Computed values

tetragonal zircon BiVO4 by HSE06 -> computed VBM–CBM gap 3.74 eV
Sb2TeSe2 (R-3m) by r2SCAN+rVV10 shifted to the HSE06 gap -> real part of the refractive index at 589 nm with the electric field perpendicular to c 5.46, refractive index for 589 nm light polarised parallel to the c-axis 7.05
Mg2ZrRh4Ga (P4/mmm, no. 123) by r2SCAN -> elastic stiffness constant C11 268 GPa, elastic stiffness constant C12 106 GPa, elastic stiffness constant C13 122 GPa, elastic stiffness constant C33 264 GPa, elastic stiffness constant C44 79.3 GPa, elastic stiffness constant C66 88.0 GPa
Ti2ZnSb3 (P-4m2, no. 115) by r2SCAN -> bulk elastic modulus 94 GPa